First-principles data

crystal, space group, functional, result
Ga4PtNiSc2, Amm2, r2SCAN, Sc-3d N(E_F) per eV per Sc atom 0.62; Ni-3d N(E_F) per eV per Ni atom 0.32; Pt-5d N(E_F) per eV per Pt atom 0.16; Ga-4s N(E_F) per eV per Ga atom 0.021; Ga-4p N(E_F) per eV per Ga atom 0.22
Ca3Ba13, Amm2, r2SCAN, Ba-5d N(E_F) per eV per Ba atom 0.44; Ca-3d N(E_F) per eV per Ca atom 0.22